DFT results

Au4Ga2Ge7 (Amm2, No. 38)
functional: r2SCAN
energy of formation: 0.02 eV per atom